DFT results

LiNO3 (R-3c) was studied in r2SCAN+rVV10 for the defects, against the other code's G0W0 band edges, where its Fermi-level limit for hole doping measured upward from the one-shot GW valence band top equals 3.22 eV and its E_CBM(G0W0) − EF at the n-type doping limit equals 1.64 eV.
defect chalcopyrite CdAl2Se4 (I-4) was studied in r2SCAN for the defects, against the other code's G0W0 band edges, where its Fermi-level limit for hole doping measured upward from the one-shot GW valence band top equals 1.53 eV and its E_CBM(G0W0) − EF at the n-type doping limit equals -0.11 eV.
Within r2SCAN for the defects, against the other code's G0W0 band edges, LuTa3O9 (P21/m) is found to have a Fermi-level limit for hole doping measured upward from the one-shot GW valence band top of 2.48 eV and an E_CBM(G0W0) − EF at the n-type doping limit of 0.54 eV.
Within r2SCAN for the defects, against the other code's G0W0 band edges, Sr2HfO4 (P42/ncm) is found to have a Fermi-level limit for hole doping measured upward from the one-shot GW valence band top of 1.51 eV and an E_CBM(G0W0) − EF at the n-type doping limit of 0.19 eV.